formula; symmetry; system; theory; remark; result
HfO2 on indium-terminated (001) InP; -; "P atom (bonded to 4 In at 2.58 to 2.67 Å; 1.8 Å into the InP from the interface) in a stack"; HSE06 ΔSCF; "atoms' shifts narrowly missed their lab check; one small model of the interface"; core-level P 2p binding-energy shift (relative to the mean line inside the InP) 0.08 eV
zinc blende InP; F-43m; substitutional silicon impurity at the phosphorus site (Si_P), charge -1, atom: P with 4 In at 2.54 to 2.58 Å, 4.2 Å from the defect; HSE06 ΔSCF on r²SCAN geometries; "such values missed their lab check, which had only other elements; one k-point can split like atoms by about 0.3 eV"; core-level P 2p binding-energy shift (relative to the perfect crystal) -0.30 eV